compound; space group; system; observed; method; remark; result
NaNd(CO3)2; Pmc21, no. 26; -; -; r2SCAN; -; "crystallographic density D_x 3.96 g/cm³; energy above the convex hull of competing phases 27 meV per atom"
CrB-type CaSi; Cmcm; (010) surface; -; r2SCAN; -; work function Φ 1.9 eV
La16TiPd15Sb32; I-42m; (112) surface; -; r²SCAN+rVV10; -; γ_surf 0.9 J/m2
Li-Cu compound LiCu3; I4/mmm, no. 139; -; -; r2SCAN; -; "crystallographic density D_x 7.10 g/cm³; energy above the convex hull of competing phases 25 meV per atom; cohesive energy 3.32 eV/atom; total DOS at the Fermi energy 0.29 per eV per atom"
Sc3ZrO (scandium zirconium oxide); Pm-3m, no. 221; -; -; PBEsol; -; "shear modulus μ 41 GPa; Young's modulus of elasticity 107 GPa"
La3Pd4P4; Immm; (107) surface; -; the study of adsorption in HSE06 (starting from r²SCAN's structures); -; "E_ads(H) from HSE06 -0.96 eV; E_ads(S) from HSE06 -2.328 eV; HSE06 adsorption energy difference ΔE_H* − ΔE_S* 1.37 eV"
Al72AsO72N23; P3m1, no. 156; -; -; r2SCAN; -; "crystallographic density D_x 3.77 g/cm³; energy above the convex hull of competing phases 89 meV per atom; cohesive energy 6.16 eV/atom"
Nb-Cu compound Nb5Cu; P4/mmm, no. 123; (001)-oriented surface; -; PBEsol; -; γ_surf 2.3 J/m2
chalcopyrite copper indium telluride; -; -; bulk modulus 36 GPa (chalcopyrite); r2SCAN; -; compression modulus 49 GPa
stannite Cu2BeSnS4; -; (111)-oriented surface; -; r2SCAN; may be polar; γ_surf 0.5 J/m2
Fe4CoSi; P4/mmm; (102) surface; -; r2SCAN; -; γ_surf 2.4 J/m2
CeNi2Al3; P6/mmm; -; -; r2SCAN; -; magnetization M 0.0 μ_B/atom